{"compound": "TiNi2In", "space_group": "Fm-3m", "system": "-0.75% biaxial strain in the (001) plane", "method": "DFT (r2SCAN)", "density of states N(E) averaged over approximately E_F ± 0.2 eV [states/eV per atom]": 0.821, "average Fermi velocity [10⁵ m/s]": 2.989, "strain-induced change in total energy [meV per atom]": 0.756, "average in-plane stress (tensile positive) [GPa]": -1.054}
{"compound": "Er2CuAl3", "space_group": "R-3m", "system": "-0.8% uniaxial strain along [0001]", "method": "DFT-LDA", "density of states N(E) averaged over approximately E_F ± 0.2 eV [states/eV per atom]": 3.922, "spin polarization P close to the Fermi level [%]": -86.99, "max. atomic spin moment m_s [μ_B]": 2.401, "strain-induced change in total energy [meV per atom]": 0.553, "uniaxial tensile stress (negative in compression) [GPa]": -0.992}
{"compound": "Ti2Mo2CN3", "space_group": "No. 44", "system": "sheared by +4.5% between the [001] and [100] axes", "method": "DFT (PBE)", "density of states N(E) averaged over approximately E_F ± 0.2 eV [states/eV per atom]": 0.376, "strain-induced change in total energy [meV per atom]": 10.80, "shear component of the stress tensor [GPa]": 7.676}
{"compound": "LiGaGe", "space_group": "P63mc", "system": "+2% biaxial strain in the (0001) plane, other dimensions held", "method": "AM05", "density of states N(E) averaged over approximately E_F ± 0.2 eV [states/eV per atom]": 0.099, "strain-induced change in total energy [meV per atom]": 7.176, "average in-plane stress (tensile positive) [GPa]": 2.896}
{"compound": "HfSiTe", "system": "sheet, +0.5% biaxial strain in its plane", "method": "DFT (PBEsol)", "remark": "doubtful", "density of states N(E) averaged over approximately E_F ± 0.2 eV [states/eV per atom]": 0.313}
{"compound": "NbMoCSi", "space_group": "No. 160", "method": "DFT (PBEsol)", "density of states N(E) averaged over approximately E_F ± 0.2 eV [states/eV per atom]": 0.858, "average Fermi velocity [10⁵ m/s]": 3.619}
{"compound": "Mn3Fe3Sn2", "space_group": "No. 187", "method": "DFT (PBEsol)", "density of states N(E) averaged over approximately E_F ± 0.2 eV [states/eV per atom]": 0.784, "spin polarization P close to the Fermi level [%]": 27.30, "max. atomic spin moment m_s [μ_B]": 1.874}
{"compound": "Ta3V", "space_group": "No. 10", "method": "DFT-LDA", "density of states N(E) averaged over approximately E_F ± 0.2 eV [states/eV per atom]": 1.463}
{"compound": "NbAs2", "space_group": "No. 139", "system": "with the lattice vectors of WAs2", "method": "rev-vdW-DF2", "density of states N(E) averaged over approximately E_F ± 0.2 eV [states/eV per atom]": 0.816, "average Fermi velocity [10⁵ m/s]": 4.220}
{"compound": "CoCu", "space_group": "P3m1", "method": "WC", "density of states N(E) averaged over approximately E_F ± 0.2 eV [states/eV per atom]": 0.593, "average Fermi velocity [10⁵ m/s]": 4.321, "spin polarization P close to the Fermi level [%]": -43.10, "max. atomic spin moment m_s [μ_B]": 1.592}
{"compound": "Lu6AuCd", "space_group": "Pm-3", "system": "at 2 GPa", "method": "DFT (PBE)", "density of states N(E) averaged over approximately E_F ± 0.2 eV [states/eV per atom]": 1.168}
{"compound": "TaSi3C2Ge2", "space_group": "Cmm2", "system": "at 5 GPa", "method": "DFT (PBE)", "density of states N(E) averaged over approximately E_F ± 0.2 eV [states/eV per atom]": 0.316}
{"compound": "NbMo2", "space_group": "No. 164", "method": "WC", "density of states N(E) averaged over approximately E_F ± 0.2 eV [states/eV per atom]": 0.546}
{"compound": "Fe4Co3Ni", "space_group": "No. 65", "system": "under biaxial strain of -0.5% in the (001) plane", "method": "WC", "density of states N(E) averaged over approximately E_F ± 0.2 eV [states/eV per atom]": 1.014, "spin polarization P close to the Fermi level [%]": -71.05, "max. atomic spin moment m_s [μ_B]": 2.680}
{"compound": "TiCrC2", "space_group": "R-3m", "method": "DFT (PBE)", "density of states N(E) averaged over approximately E_F ± 0.2 eV [states/eV per atom]": 0.475, "average Fermi velocity [10⁵ m/s]": 2.893}
{"compound": "ordered W0.8Mo0.2N", "space_group": "No. 187", "system": "uniaxial [0001] strain of +0.5%", "method": "DFT (PBEsol)", "density of states N(E) averaged over approximately E_F ± 0.2 eV [states/eV per atom]": 0.516, "strain-induced change in total energy [meV per atom]": 0.317, "uniaxial tensile stress (negative in compression) [GPa]": 2.687}
{"compound": "HfSi", "space_group": "No. 65", "system": "with the lattice vectors of TiSi", "method": "PW91", "density of states N(E) averaged over approximately E_F ± 0.2 eV [states/eV per atom]": 0.333, "average Fermi velocity [10⁵ m/s]": 6.505}
{"compound": "Hf2Ta3C5", "space_group": "No. 166", "method": "DFT-LDA", "density of states N(E) averaged over approximately E_F ± 0.2 eV [states/eV per atom]": 0.269}
{"compound": "rock-salt InSe", "system": "at 1 GPa", "method": "DFT (PBEsol)", "density of states N(E) averaged over approximately E_F ± 0.2 eV [states/eV per atom]": 0.468}
{"compound": "ordered Si2.5Ge0.5C2", "space_group": "No. 44", "system": "uniaxial [010] strain of -2%", "method": "rev-vdW-DF2", "density of states N(E) averaged over approximately E_F ± 0.2 eV [states/eV per atom]": 0.072}
{"compound": "PtPdNi2Si2", "space_group": "P3m1", "method": "DFT (PBEsol)", "density of states N(E) averaged over approximately E_F ± 0.2 eV [states/eV per atom]": 0.400}
{"compound": "InBNSb", "space_group": "No. 160", "method": "DFT (PBEsol)", "density of states N(E) averaged over approximately E_F ± 0.2 eV [states/eV per atom]": 0.129}
{"compound": "HfZrNbN3", "space_group": "Imm2", "system": "+1.5% biaxial strain in the (100) plane", "method": "revPBE", "density of states N(E) averaged over approximately E_F ± 0.2 eV [states/eV per atom]": 0.357, "strain-induced change in total energy [meV per atom]": 8.241, "average in-plane stress (tensile positive) [GPa]": 7.054}
{"compound": "Li2Ag4S3", "space_group": "P-3m1", "method": "r2SCAN+D3(BJ)", "remark": "doubtful", "density of states N(E) averaged over approximately E_F ± 0.2 eV [states/eV per atom]": 0.066}